First-principles data

* In3PSb2 (space group I4/mmm): r²SCAN+rVV10 (remark: doubtful: it includes the strain energy of another functional's geometry) E_form -0.01 eV per atom
* CrTlAg2F6 (space group P4/mnc): PBE+U E_form -2.09 eV per atom
* HgZnSSe (space group R3m): PET-OMAD-S (machine-learned potential) E_form -0.45 eV per atom
* Al2BiScO6 (space group R3): MACE-MPA-0 (machine-learned potential) E_form -2.77 eV per atom